Computed values

Within optB86b-vdW, a bilayer of H-MoSTe (S-Mo-Te from the bottom) in AbA BaB stacking (sites lettered from the bottom, anions in capitals) (remark: not checked against measurements; rough, as the gap is nearly or fully closed) is found to have a valence band maximum relative to the vacuum above of -3.486 eV and a conduction band minimum relative to the vacuum above of -3.479 eV.